First-principles data

Q: What does DFT (PBE) give for cubic perovskite MgRbF3 (Pm-3m)?
A: The K0 is 65 GPa.

Task: estimate the DFT (PBEsol) result for hexagonal MoSiC2 (P63mc, no. 186).
Answer: K0 224 GPa

Task: estimate the Stillinger-Weber (force field) result for Hg7S2Te5 (Cm).
Answer: K0 48 GPa

Task: estimate the DFT (PBEsol) result for trigonal Cd6Se2STe3 (P31m, no. 157).
Answer: K0 46 GPa

Task: estimate the DFT (PBE) result for Y2ScAlO6 (R-3).
Answer: K0 143 GPa

Task: estimate the DFT (PBE) result for InAlN2 (R-3m).
Answer: K0 198 GPa

Task: estimate the PET-OMat-S (machine-learned potential) result for hexagonal Y2La (P-6m2, no. 187).
Answer: K0 32 GPa

Q: What does DFT (LDA) give for beta-HgS (F-43m)?
A: The K0 is 67 GPa.
Experimentally, HgS (phase not stated) has a bulk modulus of 68.6 GPa.

Task: estimate the GFN1-xTB (tight binding) result for rhombohedral AlGa5N6 (R3, no. 146).
Answer: K0 98 GPa

Q: What does DFT (PBE) give for tetragonal GaTlTe2 (I4/mcm, no. 140)?
A: The K0 is 21 GPa.

Q: What does MACE-MPA-0 (machine-learned potential) give for monoclinic Sn2CdZnO6 (Cm, no. 8)?
A: The K0 is 100 GPa.

Q: What does DFT (PBE) give for monoclinic AlInP2 (Cm, no. 8)?
A: The K0 is 71 GPa.

Q: What does MACE-MPA-0+D3(BJ) (machine-learned potential) give for monoclinic Ga2In8PNAs8 (C2, no. 5)?
A: The K0 is 63 GPa.

Q: What does PBE+D3(BJ) give for Hf3SeS5 (P31m)?
A: The K0 is 38 GPa.

Q: What does PET-OMat-S+D3(BJ) (machine-learned potential) give for rhombohedral Al3Ga4PAs6 (R3m, no. 160)?
A: The K0 is 71 GPa.

Q: What does SevenNet-l3i5 (machine-learned potential) give for orthorhombic Al12Ni2Rh6Ru3Ir (Fmm2, no. 42)?
A: The K0 is 201 GPa.